Computed values

When a selenium dopant on a bromine site (site 1 of 2) in AuCs4Br3 (space group #65) (1 in 12) is calculated with DFT-r2SCAN, the net spin magnetization integrated over the cell is 1 μ_B.

When a neutral vacancy on the rhodium sublattice (8-fold site) in InRh4Hf3 (space group #166) (32-atom cell) is calculated with DFT-r2SCAN, the N(E) within ~0.4 eV of E_F is 0.591 states/eV per atom.

When a cadmium dopant on a copper site (next to 4 Cu, 2 Fe and 8 Hf) in Cu3FeHf4 (space group #47) (1 in 12) is calculated with r2SCAN+SOC (remark: doubtful: the cells may differ in a second way, such as a distortion that only some of them made, so their differences needn't come from the stated change), the N(E) within ~0.4 eV of E_F is 0.713 states/eV per atom.

We ran MS1 on InLaCa2S4 (space group #10) and found that its formation energy per atom is -1.82 eV atom⁻¹.

We ran DFT-HSE06 on HgCu2SiTe3S (space group #8) and found that its excess enthalpy over a mechanical mixture of I-42m Cu2HgSiTe4 and I-42m Cu2HgSiS4 is 21.91 meV per atom.

We ran DFT-HSE06 on a tantalum dopant on a molybdenum site (site 2 of 2) in AlMo2C (space group #160) (1 in 14) and found that its substitutional energy is -0.84 eV.

When HfTiAg10 (space group I4/mmm) is calculated with SevenNet-0 (machine-learned potential), the bulk modulus B is 93 GPa.

When a tin dopant on an antimony site (site 3 of 3) in Mo2Sb3 (space group #12) (1 in 18) is calculated with DFT-r2SCAN (remark: doubtful: the average over energy may be far from the value at the Fermi level itself, and can even change the other way), the N(E) within ~0.4 eV of E_F is 0.447 states/eV per atom.

When Sb5Se8 (001) (space group #216) (11.7 Å film) is calculated with HSEsol, the calculated electronic band gap is 0.00 eV.

We ran r2SCAN+rVV10 on a neutral lithium interstitial in GaNiTlF6 (space group #149) (27-atom cell) and found that its net spin magnetization integrated over the cell is 5 μ_B and its maximum local spin moment is 1.507 μ_B.

When In3AgPdIrY3 (space group #143) is calculated with DFT-r2SCAN, the N(E) within ~0.4 eV of E_F is 0.501 states/eV per atom.

When a palladium dopant on a silver site (7-fold site) in Ag3FeF7 (space group #8) (1 in 9) is calculated with HISS, the net spin magnetization integrated over the cell is 11 μ_B and the maximum local spin moment is 4.297 μ_B.

We ran MACE-MPA-0 (machine-learned potential) on Ge6S3Se2Te (space group Cm) and found that its Voigt–Reuss–Hill shear modulus is 15.50 GPa, its Young's modulus E in the Hill approximation is 37.52 GPa and its ν_H is 0.210.

When the (11-20) surface of AlSiCN (space group P3m1) (7.7 Å film) is calculated with HSEsol, the calculated lowest direct band-gap energy E_dir is 3.054 eV.

We ran DFT (LDA) on SnCo2U2 (100) (space group #127) (3.6 Å film) (remark: doubtful: the run may have ended in a false, metastable or unconverged electronic or spin state) and found that its work function Φ is 3.18 eV.

We ran DFT (LDA) on V7Rh (space group Im-3m) and found that its N(E) within ~0.4 eV of E_F is 1.260 states/eV per atom.